Task: estimate the r2SCAN+rVV10 result for the short-circuited Pt/BaTiO3/Pt heterostructure (tetragonal P4mm film, all layers (001)-oriented) (9 cation planes thick, ending in TiO2, fcc Pt strained to fit the film, abrupt single-domain model, polarity named as it started, at the interface that the polarization points toward) (remark: not checked against measurements; the film lost most of its polarization as it relaxed).
Answer: areal density of O(film)–Pt(electrode) contacts 12.7 per nm², shortest O(film)–Pt(electrode) distance 2.12 angstrom, average O(film)–Pt(electrode) bond length 2.12 angstrom, areal density of Ti(film)–Pt(electrode) contacts 25.4 per nm², shortest Ti(film)–Pt(electrode) distance 2.86 angstrom and average Ti(film)–Pt(electrode) bond length 2.86 angstrom